Computed values

Mo(110) with no preadsorbed species, band of the skeletal bend at N bonded to two C and two Mo (mixed with the rock of CH3 bonded to N; the higher in wavenumber of 2 such; one mode per cell) at the reacting site after the step SiMe3(NMe2) → SiMe3* + NMe2*, cell covering 1.1 square nanometres by r2SCAN+rVV10 (remark: not checked against measurements; the product may have lower forms) => infrared intensity (per cell, field normal to the surface) 0.0 km/mol
(0001) surface of β-Si₃N₄ with OH and NH coverages of 6.0 and 6.0 nm⁻², C atom (in C8H25N4Ti; bonded to 3 H and N; one of 8 alike) of reacted Ti(NMe2)4 (turned into C8H25N4Ti (with H from the slab, on O)), adsorbate coverage of 0.67 per nm² by r2SCAN+rVV10 (remark: the surface is metastable, as it has a lower form; other products may be lower) => shortest bond length C-H 1.09 Å, longest bond length C-H 1.10 Å, bond length C-N 1.44 Å, height above the adsorbate-free surface's top heavy atom 2.7 Å
bare W(110), band of the Mo-Cl stretch of Cl bonded to Mo (one mode per cell) at the reacting site after the step MoO2Cl2 → MoO2Cl* + Cl*, 1.1 nm² cell by rev-vdW-DF2 (remark: not checked against measurements; the product may have lower forms) => infrared intensity (per cell, field normal to the surface) 30 km/mol
silanol-terminated SiO₂(101) in the α-cristobalite structure, α_OH = 4.9 OH/nm² (single silanols only), reaction O-Sb(NMe2)2* + O → O-Sb(NMe2)(NMeCH2)* + OH (hydrogen abstraction by a radical; following O-H* + Sb(NMe2)3 → O-Sb(NMe2)2* + HNMe2; the grafted Sb is bonded to one O of the surface), cell cross-section 1.63 nm² parallel to the surface by r2SCAN+rVV10 (remark: not checked against measurements) => reaction energy (from the separated reactants to the separated products) -0.66 eV
monoclinic HfO₂, W interstitial (Wᵢ), μ_tot(q = 0) = 0 μB, μ_tot(q = -1) = 1 μB by HSE (remark: the spin is unsure) => transition level above valence band (0/-1) 5.07 eV, transition level below conduction band (0/-1) 0.65 eV
amorphous mixed oxide of indium, gallium and zinc in the atomic proportions 3:2:1, In atom (bonded to 6 O at 2.07 to 2.46 Å), sample 3, generated by quenching, no defect introduced by r²SCAN (remark: such values missed their lab check, which had only other elements; a learned potential made the glass) => quadrupole coupling C_Q of ¹¹⁵In 292 MHz, field-gradient asymmetry η 0.15
bare hexagonal La2O3(0001), C atom (bonded to 3 H and Si; one of 6 alike) of intact adsorbed SiMe3(NHSiMe3), coverage 0.83 per nm² by r2SCAN ΔSCF on r2SCAN+rVV10 geometries (remark: not checked against measurements; a little less sure, as it converged slowly) => core-level C 1s binding-energy shift (relative to C bonded to 3 H and Si in gaseous SiMe3(NHSiMe3)) -0.43 eV, final-state (screening) part of the C 1s shift (relative to C bonded to 3 H and Si in gaseous SiMe3(NHSiMe3)) -0.81 eV
Pt on Si's site near the interface of Si4O5N2 on Si(001), 3.4 Å into the Si from interface 1 by r²SCAN (remark: one site in one model) => transition level above valence band of Si (0/-1) 0.62 eV
Ta_3 on clean Ge(100)-p(2×2) with buckled dimers, energetically lowest form found, including reactive binding to the surface by GGA-PBEsol (remark: the same calculation in r2SCAN+rVV10 missed its lab check; may include a change of the surface itself; an atom lies within the surface; the lowest form lies wholly beneath the top layer; it reacts with the surface, and a lower structure may well be missing) => binding energy per atom against isolated adatoms (positive if bound) 0.02 eV
Me3SiH adsorption on bare Cu(100), non-dissociative adsorption, θ = 0.99 nm⁻² by vdW-DF2 (remark: the same calculation in r2SCAN+rVV10 missed its lab check) => adsorption energy (negative if bound) -0.45 eV
CH3CH2CHC adsorbed on Ir(100) by r2SCAN+rVV10//rev-vdW-DF2 (remark: the same calculation in rev-vdW-DF2 missed its lab check) => formation energy (against CH4(g) and H2(g)) 2.44 eV
1T-HfS₂, Sn at the S position (Sn_S) by DD-RSH-CAM (remark: a charge may not be stable) => transition level below conduction band (0/-1) 0.19 eV
initially bare Al(110), then modified (added Br: 4.4 per nm²), recoil ejection of Br from the surface, kick along the outward normal to the Br atom, which has 1 Br-Al bond to the surface and is outermost, 0.90 nm² cell at 0 K by r2SCAN molecular dynamics (remark: not checked against measurements) => outward kinetic energy left to the BrAl once it has escaped (estimated after a recoil of 3.873 eV) 0.08 eV, outward kinetic energy left to the BrAl once it has escaped (estimated after a recoil of 3.936 eV) 0.13 eV, outward kinetic energy left to the BrAl once it has escaped (estimated after a recoil of 4.645 eV) 0.44 eV, outward kinetic energy left to the BrAl once it has escaped (estimated after a recoil of 4.909 eV) 0.53 eV
excess Zr atom in non-crystalline Mo₂C, relaxed from the largest voids, site-averaged by r²SCAN (remark: a learned potential made the glass) => Bader charge of Zr (at rest) 1.59 e, Bader volume of Zr (at rest) 12.7 Å³, magnetic moment of Zr (at rest) 0 μB, distance from Zr to its nearest atom (at rest) 2.30 Å
bare m-ZrO₂(001), etch step CF4(g) → CF3 (on 1 O and 1 Zr) + F (on 2 Zr) (CF4 breaking its C-F bond), computational cell spanning 1.07 nm² in the surface plane by transition-state theory on rev-vdW-DF2//r2SCAN+rVV10 (remark: not checked against measurements; the surface is metastable, as it has a lower form) => log10 of the rate of crossing the barrier in s⁻¹ (from the gas at 1 Torr, per free site, 25 °C) -18.8, log10 of the rate of crossing the barrier in s⁻¹ (from the gas at 1 Torr, per free site, 250 °C) -9.9, log10 of the rate of crossing the barrier in s⁻¹ (from the gas at 1 Torr, per free site, 600 °C) -4.9, log10 of the rate constant of crossing the barrier in s⁻¹ (from the adsorbed state, 25 °C) -11.4, log10 of the rate constant of crossing the barrier in s⁻¹ (from the adsorbed state, 250 °C) -1.3
Ru in P6₃/mmc, no. 194, random substitution of ruthenium by zinc, 3.1 for every 100 atomic sites of the perfect crystal by GGA-PBEsol => root-mean-square displacement of the atoms from their lattice sites 0.02 Å, largest principal strain against the perfect crystal at equal volume (in any cell, uncertain by up to 2 points) 0.2 %